Computed values

| Crystal | Symmetry | System | Method | Remark | Result |
|---|---|---|---|---|---|
| baddeleyite-type hafnium dioxide | - | tin–oxygen complex (Sn_{Hf}–O_{i}), charge state 0, at the O site coordinated by 3 Hf at 2.04–2.14 Å | DFT (r2SCAN) | - | Bader charge of O (one atom 2.7 Å from the defect's centre) -1.27 e; Bader charge of O (one atom 2.9 Å from the defect's centre) -1.28 e; Bader charge of O (one atom 3.3 Å from the defect's centre) -1.33 e; Bader charge of O (mean over 3 atoms 3.4 Å from the defect's centre) -1.35 e; Bader charge of O (one atom 3.8 Å from the defect's centre) -1.28 e; Bader charge of Hf (one atom 4.1 Å from the defect's centre) 2.65 e |
| hexagonal La2O3 | P-3m1 | Ge on La's site, charge -1 | DFT (r2SCAN) | - | Bader charge of O (mean over 2 atoms 1.9 Å from the defect's centre) -1.37 e; Bader charge of O (one atom 2.1 Å from the defect's centre) -1.41 e; Bader charge of O (mean over 2 atoms 3.2 Å from the defect's centre, the lower in value of 2 sorts there) -1.41 e; Bader charge of O (one atom 3.2 Å from the defect's centre, the higher in value of 2 sorts there) -1.34 e; Bader charge of La (mean over 2 atoms 3.4 Å from the defect's centre) 2.08 e; Bader charge of O (one atom 3.4 Å from the defect's centre) -1.37 e |
| α-quartz SiO2(0001) with 9.7 geminal silanols per nm² | - | surface O atom (bonded to H and Si, and to Ta of the adsorbate; donating an H bond to O; 0.2 Å above the adsorbate-free surface's top heavy atom) beside intact adsorbed TaCl5, coverage 0.70 per nm² | r²SCAN on r²SCAN+rVV10 geometries | - | Bader charge of O (ground state) -1.48 e; Bader charge of O (with the core hole, counting its charge) -0.91 e |
| clean anatase TiO2(101) | - | surface O atom (bonded to 3 Ti, and to Hf of the adsorbate; 0.5 Å below the adsorbate-free surface's top heavy atom) beside the adsorbed product of the step HfCl4 → HfCl3* + Cl*, coverage 0.86 × 10¹⁴ cm⁻² | r²SCAN on r²SCAN+rVV10 geometries | the product may have lower forms | Bader charge of O (ground state) -1.29 e; Bader charge of O (with the core hole, counting its charge) -0.82 e |
| a-HfO2/a-SiO2 capacitor with TiN(001) top and bottom electrodes and an extra 1.7 O atoms per nm² | - | O atom (bonded to 1 Ti at 1.96 Å and 2 Hf at 2.00 to 2.13 Å; 2.7 Å from the defect's centre; 1.9 Å into the amorphous HfO2 from the electrode's outer plane) at interstitial F (1.8 Å into the amorphous HfO2 from the electrode's outer plane) in a stack | DFT (r2SCAN) | one small model of the interface; includes a wider rearrangement of the stack | Bader charge of O (ground state) -1.28 e; gain of electrons on the atom with a core hole (in the bands within about 1 eV of the Fermi level) -0.01 |
| clean Si(100)-p(2×2) with buckled dimers | - | O atom (in C5O5W; bonded to C; O-C 1.14 Å) of reacted W(CO)6 (split into C5O5W (on Si) and CO (on Si)), coverage 0.85 × 10¹⁴ cm⁻² | r²SCAN on r²SCAN+rVV10 geometries | other products may be lower | Bader charge of O (ground state) -1.13 e |
| gallium mononitride (GaN) | - | oxygen–zinc complex (O_{N}–Zn_{Ga}), charge 0, atom: O with 3 Ga at 1.96 to 1.98 Å and 1 Zn at 2.19 Å, part of the defect | DFT (r2SCAN) | - | Bader charge of O (ground state) -1.32 e |
| hydroxylated (0001) surface of α-Al2O3 with a bridging OH density of 15.3 nm⁻² | - | surface O atom (bonded to 2 Al, and to Si of the adsorbate; accepting an H bond from O; 0.1 Å above the adsorbate-free surface's top heavy atom) beside the adsorbed product of the step O-H* + SiH2(NHtBu)2 → O-SiH2(NHtBu)* + tBuNH2, coverage 0.73 × 10¹⁴ cm⁻² | r²SCAN on r²SCAN+rVV10 geometries | the product may have lower forms | Bader charge of O (ground state) -1.64 e; Bader charge of O (with the core hole, counting its charge) -0.94 e |